Within r2SCAN+D3(BJ), Sb₃Se₂S in P1, no. 1 is found to have a computed band gap of 0.0 eV. Within r2SCAN+D3(BJ), VSn2Se6 in P-31m is found to have a computed band gap of 0.0 eV. Within LDA, OsAl₂B₂ in P4/mbm, no. 127 is found to have a computed band gap of 0.0 eV. The (110) surface of Ti₂V₂Mn in I4/mmm, no. 139 (6.4 Å film) was studied in r2SCAN+rVV10 (remark: doubtful), where its computed band gap equals 0.0 eV. Within HSE06, Cu₂HfSe₂Te in C2/m, no. 12 is found to have a computed band gap of 1.0 eV. The (100) surface of RbMgSb in P4/nmm (7.3 Å film) was studied in r2SCAN, where its computed band gap equals 1.0 eV. The (11-20) surface of Ti3VAl2N2 in P3m1 (4.4 Å film) was studied in HSE06, where its computed band gap equals 0.0 eV. ordered In₀.₂₅Ga₀.₅Al₀.₂₅As in C2, no. 5 was studied in HSE06, where its computed band gap equals 1.4 eV. RuCo₂NiRh₂Al₆ in Pmm2, no. 25 was studied in PBEsol, where its computed band gap equals 0.0 eV. Within r2SCAN, the (110) surface of ordered Mg₀.₅Cd₀.₅S₀.₅Se₀.₅ in P4/mmm, no. 123 (13.6 Å film) is found to have a computed band gap of 0.4 eV. The (010) surface of Sc₂MnNiO₆ in P2₁/c, no. 14 (10.7 Å film) was studied in HSE06 (remark: not the ground state), where its computed band gap equals 2.7 eV. Ca₂MgPd₂ in Immm, no. 71 was studied in r2SCAN+rVV10, where its computed band gap equals 0.0 eV. TaNbPd12Zn2 in I4/mmm was studied in PBEsol, where its computed band gap equals 0.0 eV. Within vdW-DF2, Co3PdNi2 in P-6m2 is found to have a computed band gap of 0.0 eV. Within CAM-B3LYP, ordered Zn₀.₅Cd₀.₅SnAs₂ in P1, no. 1 is found to have a computed band gap of 2.6 eV. Within HSE06, the (010) surface of Ca₂AlNbO₆ in P2₁/c, no. 14 (10.8 Å film) is found to have a computed band gap of 4.4 eV. Within PBEsol+SOC, a (010) slab of LuNi (about 8 Å thick, with Sc for the outermost Lu) is found to have a computed band gap of 0.0 eV. ordered Mg₀.₇₅Zn₀.₂₅Pt in Fmmm, no. 69 was studied in HLE17, where its computed band gap equals 0.0 eV. Within PBEsol, the (100) surface of CsGaH₄ in Pnma, no. 62 (4.9 Å film) (remark: doubtful: the cells may differ in a second way, such as a distortion that only some of them made, so their differences needn't come from the stated change) is found to have a computed band gap of 4.8 eV. The (100) surface of Ti₂VC₃ in I4/mmm, no. 139 (9.0 Å film) was studied in LDA, where its computed band gap equals 0.0 eV. Within PBEsol, a (110) slab of CaScAu₄ (about 10 Å thick, with Pd for the outermost Au) is found to have a computed band gap of 0.0 eV. Within HSE06, the (010) surface of Hf3Ti2C2N3 in Imm2 (4.5 Å film) is found to have a computed band gap of 0.0 eV. La₂SnO in P4/nmm, no. 129 was studied in TM, where its computed band gap equals 0.0 eV. La₂PtGa in P2₁/m, no. 11 was studied in HSE06, where its computed band gap equals 0.0 eV.